Relaxed structures from a DFT study of interstitial C near the interface of nitrided SiO2 on 4H-SiC(11-20)

They can include metastable forms and reference structures, such as a clean host or a free molecule. Learned potentials proposed many of the starting structures, and made any amorphous part.

A periodic cell (C69H4N12O60Si107, charge +4), relaxed in r2SCAN:
252
Lattice="10.6618 0 0 0 10.0772 0 0.2082 1.0451 27.3764" pbc="T T T"
Si 2.62 0.163 0.538
C 2.71 2.129 0.515
Si 0.928 2.879 0.569
Si 9.986 5.412 0.573
Si 6.175 7.836 0.624
C 6.284 9.69 0.646
Si 8.013 0.398 0.684
Si 0.934 7.865 0.728
N 0.874 4.649 0.766
Si 4.466 5.32 0.836
N 0.993 9.622 0.829
N 7.825 2.153 0.924
Si 6.225 2.742 0.857
N 4.616 7.037 0.921
N 10.011 7.158 0.864
N 6.052 4.504 1.47
C 9.039 4.676 2.048
Si 0.074 0.26 2.142
C 0.034 2.147 2.111
Si 8.913 2.785 2.147
Si 7.438 5.48 2.102
C 7.224 7.275 2.08
Si 9.011 7.859 2.138
C 3.575 9.63 2.112
C 8.96 9.736 2.14
Si 5.329 0.164 2.155
C 5.247 2.005 2.212
Si 3.494 2.697 2.16
C 3.414 4.618 2.171
Si 1.713 5.282 2.155
C 1.837 7.154 2.208
Si 3.602 7.752 2.194
C 5.816 4.357 3.144
Si 2.695 0.207 3.696
Si 8.065 0.244 3.713
C 2.66 2.109 3.721
C 8.022 2.177 3.736
Si 6.173 2.519 3.712
Si 0.889 2.757 3.708
C 0.909 4.651 3.742
Si 4.219 5.267 3.704
Si 9.831 5.305 3.721
C 9.807 7.202 3.733
Si 0.939 7.806 3.74
Si 6.288 7.789 3.72
C 0.917 9.694 3.728
C 6.266 9.677 3.714
C 6.814 5.018 3.751
C 4.495 7.136 3.754
Si 5.369 0.213 5.274
Si 0.051 0.253 5.272
C 5.347 2.129 5.295
C 10.689 2.144 5.269
Si 3.559 2.735 5.268
Si 8.918 2.77 5.293
C 3.576 4.626 5.295
C 8.988 4.66 5.301
Si 1.787 5.279 5.288
C 1.822 7.173 5.283
C 7.176 7.232 5.299
Si 3.601 7.794 5.29
Si 8.957 7.834 5.282
C 3.595 9.679 5.256
C 8.934 9.713 5.27
Si 7.282 5.375 5.45
C 2.7 2.131 6.821
C 8.035 2.149 6.831
Si 0.922 2.759 6.818
Si 6.263 2.767 6.822
C 0.948 4.648 6.839
C 6.269 4.659 6.83
Si 4.487 5.291 6.822
Si 9.854 5.291 6.847
C 4.492 7.181 6.827
C 9.829 7.185 6.821
Si 0.942 7.811 6.826
Si 6.262 7.829 6.834
C 0.933 9.695 6.823
C 6.263 9.704 6.815
Si 2.708 10.316 6.813
Si 8.045 10.333 6.816
C 10.704 2.141 8.364
C 5.372 2.15 8.352
Si 3.589 2.767 8.367
Si 8.923 2.768 8.377
C 3.609 4.655 8.359
C 8.936 4.657 8.369
Si 1.829 5.286 8.372
Si 7.154 5.292 8.385
C 1.831 7.18 8.358
C 7.161 7.183 8.352
Si 3.607 7.81 8.374
Si 8.94 7.813 8.363
C 3.599 9.696 8.362
C 8.933 9.697 8.356
Si 5.376 10.335 8.354
Si 10.713 10.327 8.373
C 2.707 2.143 9.917
C 8.037 2.146 9.919
Si 0.918 2.764 9.916
Si 6.25 2.772 9.899
C 0.94 4.651 9.906
C 6.271 4.658 9.909
Si 4.486 5.29 9.907
Si 9.814 5.283 9.916
C 4.501 7.184 9.911
C 9.832 7.178 9.892
Si 0.951 7.809 9.909
Si 6.282 7.815 9.9
C 0.937 9.694 9.927
C 6.268 9.699 9.881
Si 2.719 10.327 9.917
Si 8.05 10.331 9.907
C 5.375 2.156 11.426
C 3.617 4.664 11.442
C 1.844 7.178 11.424
C 7.176 7.185 11.422
Si 8.965 7.813 11.448
C 8.94 9.698 11.441
Si 5.396 10.335 11.427
C 10.703 2.141 11.454
Si 3.575 2.775 11.476
Si 8.906 2.754 11.483
C 8.929 4.649 11.461
Si 1.819 5.277 11.451
Si 7.139 5.292 11.458
Si 3.633 7.812 11.473
C 3.601 9.703 11.467
Si 10.721 10.324 11.495
C 2.666 2.156 13.049
Si 0.879 2.732 13.041
Si 6.238 2.781 12.999
C 0.938 4.636 12.996
C 6.266 4.669 13.023
Si 4.474 5.301 13.02
Si 9.83 5.287 12.99
C 4.55 7.18 13.025
C 9.89 7.176 12.964
Si 1 7.809 13.01
Si 6.321 7.811 13.002
C 6.291 9.698 12.952
Si 8.065 10.314 13.033
Si 2.71 10.353 13.032
C 8.018 2.135 13.053
C 0.944 9.688 13.088
N 2.027 7.117 14.244
N 10.567 2.013 14.337
N 5.217 2.147 14.259
N 3.483 4.632 14.314
N 7.332 7.142 14.278
N 9.024 9.579 14.338
Si 5.358 10.466 14.405
Si 3.639 2.881 14.514
Si 1.88 5.383 14.451
Si 7.235 5.377 14.499
Si 3.6 7.834 14.523
Si 8.934 7.822 14.49
C 3.653 9.7 14.5
Si 8.984 2.776 14.577
C 8.999 4.675 14.564
Si 10.614 10.346 14.612
H 3.168 10.048 15.425
O 6.386 10.106 15.573
O 0.914 5.167 15.746
H 8.392 2.26 15.826
O 6.441 4.92 15.81
O 9.655 7.114 15.767
O 4.209 7.31 15.911
O 3.134 2.521 16.014
Si 9.976 5.498 15.967
O 0.452 9.881 16.087
O 4.154 4.671 17.117
Si 6.417 10.013 17.177
Si 5.736 5.036 17.26
O 9.508 5.028 17.422
Si 3.33 3.32 17.454
Si 4.655 7.589 17.456
O 5.148 9.118 17.598
O 7.801 9.333 17.574
O 6.409 1.421 17.745
Si 0.546 9.961 17.746
O 5.86 6.558 17.765
O 0.395 1.44 18.102
O 1.885 3.58 18.082
O 6.413 3.984 18.259
O 1.977 9.423 18.252
O 4.223 2.495 18.523
O 3.427 7.318 18.455
O 10.094 9.121 18.57
Si 5.835 2.549 18.73
Si 0.934 2.65 19.017
Si 9.85 4.996 19.017
Si 8.539 9.259 19.014
O 0.409 6.028 19.303
Si 2.748 8.491 19.344
O 10.303 3.509 19.449
O 7.886 7.993 19.768
O 8.591 5.46 19.923
O 8.271 10.565 19.939
O 3.957 9.293 20.045
O 6.313 2.295 20.228
O 1.82 2.135 20.257
O 1.774 7.896 20.488
Si 0.65 6.772 20.73
Si 8.419 6.848 20.765
Si 7.213 1.168 20.969
O 9.889 7.379 21.231
Si 4.564 9.761 21.463
O 6.152 10.109 21.458
Si 2.365 1.823 21.729
O 3.752 1.022 21.83
O 1.039 5.683 21.874
O 7.443 6.628 22.026
O 8.058 1.921 22.132
O 1.179 0.983 22.463
O 4.275 8.569 22.523
O 2.671 3.161 22.603
O 9.685 4.084 22.638
O 6.997 4.197 22.914
Si 8.32 3.256 23.015
Si 0.189 5.123 23.132
Si 6.817 5.77 23.256
O 5.287 6.284 23.55
Si 4.928 7.861 23.805
O 10.189 6.339 23.951
O 6.374 8.535 24.029
Si 1.032 10.849 24.05
Si 2.33 3.385 24.159
O 1.208 4.524 24.236
O 10.148 10.723 24.448
O 1.894 9.572 24.513
O 8.558 2.783 24.565
O 7.663 5.971 24.647
O 1.697 2.045 24.819
Si 9.077 6.646 25.04
O 8.884 8.248 25.018
O 3.618 3.775 25.071
O 4.017 8.197 25.131
O 7.56 10.505 25.073
Si 8.894 1.334 25.168
Si 7.426 8.911 25.152
Si 2.857 9.154 25.721
O 9.477 6.13 26.547
Si 4.062 4.016 26.578
O 6.891 8.324 26.589
O 3.406 10.469 26.6
H 0.368 3.595 26.736
O 9.184 1.353 26.772
O 5.634 3.554 26.847
O 4.223 5.643 26.848
O 1.914 8.362 26.794
H 5.955 11.106 27.139

A periodic cell (C69H4N12O60Si107, charge +1, net moment 1 μB), relaxed in r2SCAN:
252
Lattice="10.6618 0 0 0 10.0772 0 0.2082 1.0451 27.3764" pbc="T T T"
C 2.846 1.967 0.537
Si 1.007 2.298 0.455
Si 2.74 0.052 0.621
Si 9.695 5.616 0.646
Si 8.026 0.404 0.728
C 0.815 4.925 0.746
Si 6.213 7.822 0.714
C 6.315 9.695 0.718
Si 6.299 2.857 0.775
Si 4.609 5.273 0.78
Si 0.915 7.864 0.804
N 7.887 2.163 0.891
N 6.233 4.61 0.908
N 4.64 7.024 0.917
N 9.927 7.299 0.905
N 1.054 9.606 0.892
C 0.084 2.111 2.095
Si 8.945 2.788 2.147
C 8.949 4.702 2.12
Si 0.092 0.219 2.219
Si 5.41 0.265 2.223
C 5.38 2.151 2.242
Si 3.608 2.713 2.197
C 3.606 4.629 2.226
Si 7.156 5.298 2.223
C 7.204 7.187 2.176
Si 3.684 7.746 2.237
Si 8.949 7.875 2.245
C 3.669 9.627 2.17
C 8.965 9.744 2.188
Si 1.905 5.352 2.308
C 1.887 7.198 2.256
Si 2.746 0.212 3.735
C 2.721 2.113 3.723
C 8.099 2.182 3.741
Si 0.952 2.747 3.703
C 0.936 4.648 3.731
Si 9.826 5.314 3.737
Si 8.086 0.282 3.764
Si 6.297 2.774 3.769
C 6.304 4.665 3.775
Si 4.521 5.269 3.788
C 4.532 7.165 3.789
C 9.841 7.21 3.766
Si 0.968 7.816 3.797
Si 6.308 7.81 3.762
C 0.958 9.697 3.771
C 6.31 9.704 3.751
Si 5.413 0.247 5.296
Si 0.077 0.255 5.311
C 0.074 2.149 5.262
C 5.405 2.142 5.292
Si 3.622 2.751 5.287
Si 8.962 2.779 5.296
C 3.617 4.641 5.299
C 8.959 4.668 5.277
Si 1.844 5.279 5.306
Si 7.181 5.295 5.313
C 1.854 7.174 5.307
C 7.19 7.188 5.293
Si 3.636 7.799 5.316
Si 8.961 7.818 5.316
C 3.634 9.688 5.282
C 8.963 9.707 5.294
C 2.735 2.137 6.825
C 8.069 2.15 6.83
Si 0.96 2.762 6.824
Si 6.29 2.769 6.838
C 0.955 4.651 6.827
C 6.29 4.657 6.837
Si 4.512 5.282 6.847
Si 9.845 5.292 6.834
C 4.519 7.177 6.844
C 9.851 7.185 6.837
Si 0.964 7.806 6.848
Si 6.295 7.808 6.838
C 0.964 9.694 6.842
C 6.294 9.696 6.828
Si 2.74 10.321 6.837
Si 8.071 10.332 6.841
C 0.069 2.14 8.361
C 5.398 2.144 8.363
Si 3.622 2.764 8.38
Si 8.954 2.766 8.381
C 3.621 4.652 8.372
C 8.955 4.655 8.366
Si 1.847 5.284 8.376
Si 7.179 5.289 8.38
C 1.854 7.178 8.368
C 7.186 7.182 8.362
Si 3.63 7.804 8.387
Si 8.961 7.806 8.379
C 3.627 9.694 8.373
C 8.96 9.695 8.372
Si 0.074 10.324 8.391
Si 5.404 10.327 8.37
C 2.728 2.139 9.921
C 8.06 2.142 9.917
Si 0.949 2.758 9.916
Si 6.283 2.768 9.907
C 0.953 4.647 9.904
C 6.289 4.657 9.909
Si 4.514 5.286 9.915
Si 9.839 5.28 9.916
C 4.525 7.182 9.918
C 9.854 7.176 9.903
Si 0.97 7.8 9.911
Si 6.301 7.806 9.905
C 0.963 9.689 9.934
C 6.294 9.694 9.893
Si 2.739 10.321 9.927
Si 8.071 10.325 9.918
C 10.72 2.133 11.448
C 5.398 2.152 11.433
C 3.634 4.66 11.446
Si 1.848 5.271 11.444
C 1.864 7.177 11.427
C 7.193 7.186 11.43
Si 8.979 7.804 11.444
Si 5.414 10.327 11.43
Si 3.608 2.768 11.471
Si 8.936 2.75 11.476
C 8.939 4.644 11.456
Si 7.166 5.29 11.455
Si 3.645 7.803 11.467
C 3.627 9.699 11.467
C 8.955 9.695 11.454
Si 10.732 10.312 11.491
C 2.681 2.147 13.048
Si 0.906 2.724 13.024
Si 6.266 2.774 12.995
C 0.945 4.628 12.986
C 6.28 4.663 13.029
Si 4.496 5.292 13.013
Si 9.858 5.286 12.973
C 4.567 7.175 13.028
C 9.902 7.173 12.971
Si 1.009 7.791 12.988
Si 6.333 7.8 12.993
C 6.307 9.695 12.964
Si 2.719 10.339 13.02
Si 8.083 10.301 13.026
C 8.034 2.129 13.05
C 0.965 9.679 13.085
N 2.027 7.107 14.25
N 10.589 2.004 14.334
N 5.237 2.143 14.267
N 3.506 4.626 14.323
N 7.336 7.138 14.29
Si 1.896 5.372 14.425
N 9.023 9.58 14.359
Si 5.358 10.457 14.385
Si 3.656 2.874 14.483
Si 7.254 5.379 14.484
Si 3.602 7.822 14.496
Si 8.949 7.818 14.455
C 3.661 9.688 14.495
Si 9.006 2.766 14.552
C 9.012 4.669 14.556
Si 10.613 10.327 14.574
H 3.153 10.045 15.401
O 6.356 10.105 15.593
O 0.932 5.152 15.74
H 8.424 2.268 15.816
O 6.475 4.919 15.824
O 9.658 7.109 15.762
Si 9.993 5.498 15.929
O 4.195 7.312 15.919
O 3.151 2.514 16.005
O 0.46 9.875 16.08
O 4.163 4.667 17.138
Si 5.747 5.032 17.246
Si 6.402 10.001 17.175
Si 3.339 3.309 17.426
O 9.549 5.043 17.417
Si 4.646 7.578 17.447
O 5.148 9.101 17.643
O 7.789 9.327 17.584
Si 0.541 9.949 17.714
O 6.416 1.397 17.787
O 5.848 6.547 17.785
O 0.393 1.425 18.106
O 1.9 3.564 18.09
O 6.41 3.979 18.271
O 1.961 9.411 18.273
O 4.219 2.486 18.522
O 3.428 7.309 18.474
O 10.092 9.124 18.574
Si 5.828 2.544 18.73
Si 0.94 2.635 19.004
Si 9.871 4.989 18.998
Si 8.537 9.261 19.006
O 0.433 6.002 19.349
Si 2.737 8.478 19.349
O 10.313 3.501 19.447
O 7.9 7.993 19.776
O 8.608 5.454 19.911
O 8.268 10.556 19.956
O 3.935 9.288 20.069
O 6.297 2.29 20.241
O 1.802 2.111 20.265
O 1.776 7.881 20.513
Si 0.654 6.757 20.767
Si 8.422 6.835 20.754
Si 7.201 1.163 20.971
O 9.884 7.355 21.26
Si 4.555 9.756 21.476
O 6.147 10.097 21.471
Si 2.36 1.802 21.729
O 3.767 1.035 21.834
O 1.037 5.696 21.944
O 7.418 6.614 21.997
O 8.046 1.921 22.138
O 1.206 0.918 22.468
O 4.239 8.579 22.546
O 2.648 3.152 22.591
O 9.653 4.103 22.64
O 6.968 4.187 22.899
Si 8.299 3.258 23.024
Si 10.831 5.107 23.181
Si 6.785 5.764 23.228
O 5.252 6.274 23.501
Si 4.863 7.832 23.825
O 10.185 6.301 24.043
O 6.274 8.537 24.108
Si 1.035 10.803 24.06
Si 2.344 3.347 24.163
O 1.174 4.441 24.256
O 10.142 10.768 24.435
O 8.552 2.802 24.574
O 7.624 5.973 24.61
O 1.827 9.5 24.567
O 1.77 1.972 24.794
O 8.82 8.276 24.903
Si 9.007 6.681 25.041
O 7.53 10.539 24.981
O 3.622 3.741 25.068
O 3.904 8.073 25.128
Si 8.871 1.34 25.173
Si 7.381 8.954 25.166
Si 2.793 9.056 25.775
Si 4.096 3.94 26.591
O 9.316 6.26 26.585
O 6.96 8.419 26.635
O 3.408 10.333 26.64
H 0.487 2.708 26.744
O 9.144 1.278 26.767
O 5.66 3.474 26.806
O 1.82 8.29 26.842
O 4.115 5.563 26.881
H 5.99 11.094 27.203
N 1.169 5.028 27.351

A periodic cell (C69H4N12O60Si107, charge +1, net moment 1 μB), relaxed in r2SCAN:
252
Lattice="10.6618 0 0 0 10.0772 0 0.2082 1.0451 27.3764" pbc="T T T"
C 0.392 4.78 0.159
Si 9.515 5.656 0.535
Si 2.731 0.039 0.62
C 2.889 1.958 0.58
Si 1.137 2.537 0.644
Si 8.047 0.393 0.722
Si 6.215 7.812 0.698
C 6.333 9.684 0.722
Si 6.326 2.836 0.785
Si 4.638 5.248 0.805
Si 0.906 7.821 0.788
N 7.915 2.149 0.897
N 1.329 4.353 0.857
N 6.252 4.583 0.925
N 4.655 6.997 0.918
N 9.909 7.293 0.882
N 1.054 9.573 0.883
C 0.112 2.096 2.142
C 8.962 4.695 2.095
Si 0.117 0.201 2.209
Si 5.428 0.234 2.23
Si 3.674 2.685 2.238
Si 8.968 2.781 2.15
Si 7.173 5.277 2.237
C 1.886 7.103 2.216
C 7.218 7.169 2.161
Si 3.689 7.705 2.228
Si 8.961 7.864 2.242
C 3.676 9.594 2.164
C 8.986 9.733 2.183
C 5.426 2.117 2.261
C 3.692 4.596 2.282
Si 1.984 5.247 2.332
Si 2.768 0.181 3.738
C 2.752 2.084 3.743
C 8.132 2.165 3.748
Si 0.979 2.716 3.746
C 0.972 4.613 3.744
Si 9.859 5.293 3.714
Si 8.11 0.265 3.762
Si 6.334 2.752 3.785
C 6.346 4.643 3.796
Si 4.571 5.248 3.818
C 4.55 7.144 3.79
C 9.86 7.188 3.756
Si 0.989 7.772 3.779
Si 6.325 7.79 3.759
C 0.983 9.66 3.762
C 6.333 9.681 3.755
Si 0.103 0.222 5.311
Si 5.438 0.224 5.3
C 0.102 2.116 5.286
C 5.435 2.12 5.302
Si 3.652 2.728 5.304
Si 8.993 2.759 5.303
C 3.648 4.618 5.316
C 8.998 4.648 5.271
Si 1.873 5.255 5.315
Si 7.221 5.274 5.322
C 1.877 7.149 5.301
C 7.214 7.167 5.291
Si 3.659 7.776 5.319
Si 8.985 7.795 5.312
C 3.658 9.664 5.286
C 8.986 9.684 5.292
C 2.762 2.116 6.837
C 8.096 2.131 6.834
Si 0.987 2.74 6.839
Si 6.318 2.75 6.846
C 0.984 4.629 6.836
C 6.321 4.638 6.844
Si 9.875 5.272 6.833
C 4.543 7.157 6.849
C 9.875 7.165 6.836
Si 0.989 7.783 6.846
Si 6.319 7.788 6.839
C 0.989 9.671 6.844
C 6.319 9.676 6.832
Si 2.765 10.3 6.841
Si 8.097 10.312 6.841
Si 4.541 5.262 6.858
C 0.094 2.12 8.37
C 5.424 2.126 8.369
Si 3.648 2.745 8.389
Si 8.98 2.748 8.385
C 3.648 4.634 8.382
C 8.982 4.637 8.367
Si 1.873 5.265 8.383
Si 7.206 5.271 8.385
C 1.879 7.159 8.369
C 7.21 7.164 8.365
Si 3.654 7.786 8.391
Si 8.985 7.788 8.379
C 3.651 9.675 8.377
C 8.984 9.677 8.373
Si 0.098 10.304 8.393
Si 5.428 10.309 8.373
C 2.751 2.123 9.927
C 8.083 2.126 9.92
Si 0.972 2.742 9.922
Si 6.306 2.753 9.911
C 0.977 4.631 9.91
C 6.313 4.642 9.914
Si 4.539 5.27 9.922
Si 9.863 5.265 9.918
C 4.548 7.167 9.924
C 9.877 7.16 9.904
Si 0.993 7.784 9.912
Si 6.324 7.791 9.908
C 0.985 9.673 9.936
C 6.317 9.678 9.895
Si 2.761 10.305 9.93
Si 8.094 10.309 9.918
C 5.419 2.138 11.436
Si 1.87 5.258 11.448
C 1.886 7.164 11.43
C 7.214 7.173 11.433
Si 9 7.79 11.444
Si 5.434 10.314 11.43
C 10.741 2.119 11.453
Si 8.957 2.737 11.479
Si 3.63 2.755 11.476
C 3.656 4.647 11.452
C 8.961 4.631 11.459
Si 7.188 5.277 11.459
Si 3.667 7.789 11.473
C 3.647 9.686 11.471
C 8.975 9.682 11.454
Si 0.091 10.299 11.492
Si 0.925 2.714 13.026
Si 6.285 2.763 12.998
C 0.965 4.617 12.989
C 6.302 4.653 13.032
Si 4.517 5.282 13.018
Si 9.878 5.275 12.976
C 4.587 7.165 13.039
C 9.922 7.162 12.971
Si 1.028 7.78 12.989
Si 6.352 7.79 12.996
C 6.325 9.684 12.964
Si 2.736 10.329 13.021
Si 8.101 10.291 13.024
C 2.7 2.137 13.051
C 8.054 2.119 13.053
C 0.982 9.668 13.086
N 10.607 1.996 14.334
N 5.254 2.134 14.27
N 3.525 4.618 14.326
N 2.046 7.098 14.252
N 7.357 7.13 14.291
Si 1.916 5.363 14.426
N 9.039 9.571 14.355
Si 5.371 10.448 14.381
Si 3.673 2.866 14.487
Si 7.272 5.371 14.487
Si 3.618 7.817 14.508
Si 8.968 7.811 14.453
C 3.676 9.681 14.495
Si 9.025 2.758 14.555
C 9.031 4.661 14.562
Si 10.626 10.321 14.57
H 3.17 10.041 15.401
O 6.362 10.092 15.59
O 0.953 5.145 15.741
H 8.443 2.258 15.819
O 6.482 4.921 15.823
O 9.681 7.106 15.76
Si 10.016 5.495 15.931
O 4.188 7.327 15.947
O 3.162 2.515 16.009
O 0.461 9.877 16.08
O 4.164 4.678 17.135
Si 5.75 5.04 17.243
Si 6.412 10.018 17.172
Si 3.338 3.321 17.427
O 9.58 5.056 17.424
Si 4.659 7.589 17.472
O 7.824 9.385 17.564
O 5.179 9.106 17.668
Si 0.546 9.952 17.711
O 6.403 1.419 17.768
O 5.86 6.552 17.786
O 0.42 1.425 18.116
O 1.897 3.579 18.086
O 1.962 9.386 18.24
O 6.41 3.991 18.271
O 4.213 2.505 18.53
O 3.46 7.322 18.525
O 10.101 9.138 18.586
Si 5.823 2.558 18.725
Si 0.945 2.649 19.008
Si 9.877 4.993 19.009
Si 8.543 9.285 18.996
O 10.304 3.497 19.445
O 0.435 5.992 19.405
Si 2.725 8.496 19.358
O 7.882 8.001 19.714
O 8.594 5.458 19.891
O 8.263 10.559 19.971
O 3.885 9.377 20.055
O 6.298 2.303 20.233
O 1.805 2.16 20.284
O 1.747 7.912 20.519
Si 8.383 6.849 20.707
Si 0.621 6.794 20.802
Si 7.193 1.179 20.974
O 9.829 7.38 21.253
Si 4.519 9.819 21.464
O 6.12 10.123 21.468
Si 2.345 1.853 21.754
O 3.766 1.111 21.851
O 7.327 6.638 21.906
O 0.989 5.792 22.035
O 8.037 1.95 22.136
O 1.193 0.957 22.478
O 4.149 8.63 22.502
O 2.598 3.193 22.641
O 9.618 4.163 22.67
O 6.91 4.205 22.823
Si 8.257 3.302 23.013
Si 6.68 5.784 23.122
Si 10.781 5.166 23.254
O 5.155 6.313 23.395
Si 4.771 7.863 23.767
O 6.156 8.611 24.067
Si 0.966 10.849 24.064
Si 2.29 3.38 24.213
O 10.104 6.301 24.173
O 1.155 4.512 24.31
O 10.058 10.806 24.375
O 7.486 6.014 24.507
O 8.489 2.856 24.571
O 1.754 9.549 24.581
O 1.656 2.025 24.834
O 8.691 8.336 24.766
Si 8.821 6.748 25.003
O 7.448 10.614 24.976
O 3.59 3.721 25.112
O 3.817 8.068 25.075
Si 7.276 9.027 25.11
Si 8.813 1.385 25.153
Si 2.744 9.07 25.754
Si 4.115 3.922 26.618
O 8.865 6.435 26.593
O 6.887 8.468 26.578
O 3.391 10.327 26.627
O 9.142 1.299 26.738
H 0.584 3.432 26.773
O 5.681 3.457 26.815
O 1.796 8.271 26.813
O 4.128 5.544 26.91
H 6.003 11.088 27.212
